We ran r2SCAN+rVV10 on the reaction O-Sn(OMe)3* + H2O → O-Sn(OH)(OMe)2* + MeOH (co-reactant's ligand exchange; following O-H* + Sn(OMe)4 → O-Sn(OMe)3* + MeOH; the grafted Sn is bonded to one O and one OH of the surface) on OH-terminated α-cristobalite SiO₂(101) with 4.9 OH nm⁻² as single silanols (1.63 nm² cell) (remark: not checked against measurements) and found that its E(pre-reaction complex) − E(surface) − E(gas-phase reactant) is -0.98 eV, its net energy change from isolated reactants to isolated products is 0.06 eV, its net energy change from isolated reactants to isolated products at the most favorable site examined is 0.01 eV, its ΔE_rxn from separated reactants to products still adsorbed on the surface is -0.97 eV and its desorption energy of the gas-phase product is 1.04 eV.